Task: estimate the r2SCAN+rVV10 with PBEsol's Born charges and ε∞ result for perovskite SrTiO3 with 1 Y for Ti and 1 Nb for Ti in 8 formula units (lowest arrangement found, stress-free, space group P1, pseudocubic axes a ≤ b ≤ c, single domain at 0 K and fixed strain) (remark: this method missed its lab check; the field probably drives it into or near another form; the cell is polar, so this may be a frozen ferroelectric's response; omits the quantum motion that keeps real SrTiO3 non-polar).
Answer: ΔD/(ε0 ΔE) along b between E = ±1 MV/cm 150, electric-field-induced polarisation at 1 MV/cm along the stiffer of +b and −b 4.52 μC cm⁻², Wst (1 MV/cm, E ∥ b, stiffer sense) 2.10 J/cm³, ΔPb from 0 to 1 MV/cm (E ∥ b, softer sense) 21.91 μC cm⁻² and stored energy density U under an electric field of 1 MV/cm in the more polarizable sense along b 12.44 J/cm³

Task: estimate the GGA-PBEsol result for TiO2:Mg (rutile, 1 Mg_Ti + 1 V_O in 8 f.u.) ((101) film commensurately strained to a RuO2 substrate, minimum-energy configuration among those examined, P1, ideal rutile crystal axes, single domain, 0 K, all strains held constant) (remark: the same calculation in r2SCAN+rVV10 missed its lab check; for one orientation of the dopants; the cell is polar, so this may be a frozen ferroelectric's response; undoped rutile TiO2 comes out much too soft).
Answer: out-of-plane dielectric constant between fields of ±1 MV/cm 89.8, electric-field-induced polarisation at 1 MV/cm along the stiffer of the two film-normal directions 7.85 μC cm⁻² and out-of-plane Wst at 1 MV/cm (stiffer field polarity) 3.85 J/cm³

Task: estimate the GGA-PBEsol result for Sr-substituted rutile TiO2 with interstitial hydrogen (8-f.u. supercell, 1 Sr_Ti, 2 H_i) (most stable configuration found, fully relaxed cell, monoclinic Cm, parent rutile axes with a ≤ b, monodomain, constant strain, T = 0 K) (remark: the same calculation in r2SCAN+rVV10 missed its lab check; the rutile cell is partly reconstructed; functionals disagree on how polar it is; undoped rutile TiO2 comes out much too soft).
Answer: ΔD/(ε0 ΔE) along b between E = ±1 MV/cm 42.6, electric-field-induced polarisation at 1 MV/cm along the stiffer of +b and −b 3.57 μC cm⁻², Wst (1 MV/cm, E ∥ b, stiffer sense) 1.76 J/cm³, ΔPb from 0 to 1 MV/cm (E ∥ b, softer sense) 3.80 μC cm⁻² and stored energy density U under an electric field of 1 MV/cm in the more polarizable sense along b 1.91 J/cm³

Task: estimate the LDA result for Sr2TiO4 in the Ruddlesden-Popper structure with 2 substitutional Ba on the Sr sublattice per 4-formula-unit cell (lowest arrangement found, stress-free, space group Pmma, the ideal Ruddlesden-Popper cell's axes a ≤ b, single domain at 0 K and fixed strain) (remark: the same calculation in r2SCAN+rVV10 missed its lab check).
Answer: ΔD/(ε0 ΔE) along b between E = ±1 MV/cm 85.1, induced polarisation along the b axis at 1 MV/cm 7.45 μC cm⁻² and ESD at 1 MV/cm along b 3.52 J/cm³